Simulation summary

According to transition-state theory on rev-vdW-DF2//r2SCAN+rVV10 (no better than guessing on published processes), the initial uptake of trimethylgallium after the inhibitor aniline (100 Pa; a layer with a one-molecule gap in each cell wherever it stays) on clean (110) surface of molybdenum in comparison with amorphous SiO2 bearing 4.1 OH per square nanometer (at 10 Pa precursor) (remark: this method missed its lab check on sticking probabilities; first steps on ideal surfaces, not a film's selectivity; one patch of a glass that a learned potential made; the slab has a lower form; this approach missed its lab check on selectivity; uptake on Mo(110) may be too high) has a lg of the substrate-to-substrate uptake rate ratio, Mo(110) divided by SiO2, T = 150 °C of 1.4 and a lg of the substrate-to-substrate uptake rate ratio, Mo(110) divided by SiO2, T = 250 °C of 2.1.